Task: estimate the RPBE on rescaled r2SCAN geometries result for Br bound to the Ti vacancy in Ti5Si3 (pentatitanium trisilicide) [P63/mcm, No. 193] (most stable of the nonequivalent Ti vacancy sites, Br with 5 Ti and 3 Si neighbors) (remark: not checked against measurements; includes the vacancy's move to another kind of site).
Answer: binding energy of interstitial Br to the vacancy (positive if they attract, without zero-point energy) 0.40 eV and binding energy of interstitial Br to the vacancy (positive if they attract, with zero-point energy from r2SCAN) 0.41 eV

Task: estimate the r2SCAN+rVV10 result for the band of the skeletal bend at C bonded to three C and N (mixed with the skeletal bend at Mo bonded to four N; rock of CH3 bonded to C; one mode per cell) at the reacting site after the step N-H* + Mo(NtBu)2(NMe2)2 → N-Mo(NtBu)2(NMe2)* + HNMe2 on β-Si3N4(0001) surface terminated with 6.0 NH2 and 6.0 NH per nm² (1.5 nm² surface cell) (remark: the product may have lower forms).
Answer: share of the named motion in the band 50 %

Q: What does optB88-vdW//rev-vdW-DF2 give for AlCl3* dissociation to AlCl2* and Cl* on the Al/Co-terminated CoAl(110) surface at a preadsorbed CH2CHCH2 coverage of 3.3 nm⁻² (supercell area of 0.91 nm²) (remark: the same calculation in rev-vdW-DF2 missed its lab check on clean surfaces' barriers; the barrier may be too high, as the path starts above the reactants' lowest state; the saddle has no imaginary mode on a rigid slab; the layer rearranges into a higher form than its reference, and a lower one may exist)?
A: The activation barrier from the adsorbed reactant is 0.70 eV and the energy of the transition state relative to the gas-phase reactant is -1.60 eV.

Q: What does harmonic transition-state theory on r2SCAN+rVV10//rev-vdW-DF2 give for the reaction Ni(Me-amd)2* → Ni(CH3NC(CH3)NCH2)(Me-amd)* + H* on Al/Ni-terminated NiAl(110) precovered with 5.5 C2H5 per nm² (1.64 nm² cell, Me-amd: N,N'-dimethylacetamidinate) (remark: the same calculation in rev-vdW-DF2 missed its lab check on clean surfaces' barriers; the barrier may be far too high, as the path may not begin at the reactant's lowest pose; counts from the reactant's rearranged layer; the top may be too high, as its layer is in a higher form than the reactant's; the search may have missed a lower arrangement of the layer; getting through the layer probably has a higher barrier; may be too fast, as any rise to the separated fragments isn't counted)?
A: The log10 of the reaction probability per collision from the gas (300 °C, if the layer doesn't block it) is -15.8.

Task: estimate the optB88-vdW on rev-vdW-DF2 geometries result for an ordered monolayer of the thiol C4H10S (R-SH → RS* + H*, R = butyl, H* on a surface anion) on bare tetragonal SrTiO3(001), SrO-ended (3.3 molecules per nm², 1 per cell) (remark: this kind of calculation missed its lab check; such changes were mostly too negative).
Answer: change in work function on coating (the step in the vacuum level, with no band bending) 2.24 eV

Q: What does HISS give for a V_O filled by one H in amorphous Sn-Zn-O, Sn:Zn = 1:1 (averaged over sites) (remark: a learned potential made the glass; not checked against measurements; in r2SCAN it would probably ionise first at some sites)?
A: The lowest single-hop barrier (charge +1, from H on metal to a hydroxyl) is 1.14 eV.

Q: What does one-shot HSE06 on r2SCAN+rVV10 orbitals and geometries give for a free-standing (011) slab of polar orthorhombic (Pca21) HfO2 with 8 cation layers (top and bottom surfaces each losing 2 O per 37 Å² cell and gaining 2 F per O lost, polar direction c) (remark: not checked against measurements; the bare film is only metastable)?
A: The change in ionisation energy from the bare film (from the bulk band edge, mean of both faces) is 3.42 eV.

Q: What does DFT (r2SCAN) give for an In atom (neighbours O at 2.08, 2.08, 2.12, 2.13 and 2.34 Å; nearest metal In at 2.94 Å; 2.32 Å from the defect) at an O vacancy (charge +2; the missing O was bonded to 3 In; nearest metals In at 2.3 Å, In at 2.4 Å, In at 2.8 Å, In at 3.6 Å and In at 3.6 Å) in In-Ga-Zn oxide (amorphous, 4:1:1 metal atomic ratio) (remark: such values missed their lab check, which had only other elements; a learned potential made the glass; includes a lasting rearrangement of the glass)?
A: The quadrupole coupling C_Q of ¹¹⁵In is 277 MHz and the field-gradient asymmetry η is 0.06.